Calculated properties

r²SCAN+rVV10 gives C14H10Br2Cu2N4 (space group P21/c) a convex hull distance ΔE_hull of 285 meV atom⁻¹, an atomization energy per atom of 5.03 eV atom⁻¹ and a calculated density of 2.38 g/cm^3.
r²SCAN+rVV10 predicts that Ag3ZrBr2Cl6 (space group C2/m) has a V/N of 25 Å3/atom.